First-principles data

When AgBr3Mg (R-3) (at the lattice parameters of MgAgCl3) is calculated with DFT-PBEsol, the lowest zone-center optical phonon frequency (negative if imaginary) is -25.50 cm⁻¹, the average electronic part of the relative permittivity is 4.805, the static refractive index n(0) averaged over directions is 2.192 and the refractive index difference ne − no is -0.083. We ran DFT (r2SCAN) on Nb3Cu2 (I4/mmm) (at 4 GPa) and found that its lowest zone-center optical phonon frequency (negative if imaginary) is 105.9 cm⁻¹. We ran DFT-PBEsol on VZn3 (P6_3/mmc) and found that its lowest zone-center optical phonon frequency (negative if imaginary) is 109.2 cm⁻¹. We ran Tersoff (force field) on 2H-SiC (P63mc) and found that its lowest zone-center optical phonon frequency (negative if imaginary) is 344.2 cm⁻¹.